Simulation summary

With vdW-DF2, we obtain for the Ta-Nb-V-Fe compound Ta4NbV3Fe4 (P2/m, #10) a mean density of states in a window of roughly ±0.4 eV centred on E_F of 1.293 states/eV per atom.
With PET-MAD-S 1.6 (machine-learned potential), we obtain for SnSi5C6 (P-4m2, #115) a G_VRH of 154.1 GPa, a Hill Young's modulus E_H of 366.0 GPa, a C11 of 445.0 GPa, a C12 of 21.30 GPa, a C13 of 122.8 GPa and a C33 of 334.7 GPa.
Calculations on La3Pd2Ge4 (C2/m) (+0.5% uniaxial strain along [010]) with DFT (r2SCAN) yield a longest La–X distance (X = first-shell neighbor) of 3.369 Å and an average strain perpendicular to the loading direction of -0.183 %.
Calculations on tetragonal BaTiO3 (P4mm) with DFT-PBEsol yield a conduction-band effective mass of 0.59 m_0. Experiment gives it an electron mass of 6.5 m_e.